PW91 gives YGaAl2O6 (space group R32) (remark: doubtful: it includes the strain energy of another functional's geometry) an energy of mixing from YAlO3 and GaAlO3 in the R-3c structure of 68.17 meV/atom.
PET-OMat-S (machine-learned potential) gives Ni6PdCoGe4Si4 (space group No. 8) a transverse speed of sound in a polycrystal of 2.852 km/s and an elastic Debye temperature of 402.6 K.
PBE+D3(BJ) gives a 2D form of ordered Hf0.25Ti0.75NCl (space group No. 35) (2 monolayers) a mean distance to the nearest neighbour of 2.158 Å, a height between the outermost atoms of 13.16 Å and a mean spacing of the layers of 7.841 Å.
GGA-PBE gives IrMn3(10-10) surface (space group No. 194) (d_slab = 4.5 Å) (remark: doubtful) a density of states within about 0.2 eV of the Fermi level of 1.498 states/eV per atom.